DFT results

Within r2SCAN, Ti_i in monoclinic Al7BN8 in Cm, no. 8 (alloy with ordered site occupancies) (remark: the guest may have taken a host atom's site) is found to have a distance from the Ti atom to its nearest neighbour, N (charge +2) of 1.95 Å and a distance from the Ti atom to its nearest neighbour, N (charge +1) of 2.06 Å.